| Formula | Space group | System | Method | Ionization energy [eV] |
|---|---|---|---|---|
| In4GaAs5 | I-4m2 | (100) surface, 8.5 Å film | HISS | 5.5 |